Simulation summary

## tetragonal CaLa2Zn in P4/mmm, -0.8% (100) biaxial strain
DFT-PBEsol results
lowest optical phonon at the zone centre (negative if imaginary): 75.02 cm⁻¹

## GaNbO4 in F-43m
hybrid DFT (HSE06) results
calculated smallest direct gap: 6.591 eV
shear modulus (Hill average): 18.85 GPa
Young's modulus (Hill average): 53.07 GPa
elastic constant C11: 111.6 GPa
elastic constant C12: 88.31 GPa
elastic constant C44: 26.00 GPa

## zinc-blende GaN in F-43m, at 3 GPa
hybrid DFT (HSE06) results
calculated smallest direct gap: 3.111 eV
experiment: GaN (zincblende, F-43m) at ambient pressure: band gap = 3.3 eV (0 K)

## monoclinic Mg2PSb3Si2 in C2
MACE-MPA-0 (machine-learned potential) results
remark: without LO-TO splitting
highest zone-center phonon: 396 cm-1

## orthorhombic CuMo2Ni in Pmm2, lattice parameters set to Mo2IrNi values
hybrid DFT (HSE06) results
calculated band gap: 0.00 eV

## trigonal S5TeZr3 in P3m1, uniaxial strain ∥ [11-20]: +1.5%
rVV10 results
volume: 24.6 Å³/atom

## tetragonal Cd3Se4Sn in I-42m
HSEsol results
calculated band gap: 1.52 eV

## rhombohedral S7SeV4 in R3m
r²SCAN+D3(BJ) results
magnetic moment: 0.34 μB/atom